We ran MACE-MPA-0 (machine-learned potential) on Mn<sub>4</sub>NiPd<sub>3</sub> in I4/mmm, tetragonal (remark: doubtful: it relaxed to a cell whose proportions differ from the given one's by over 8%; without LO-TO splitting) and found that its highest Γ-point phonon frequency is 232 cm^-1.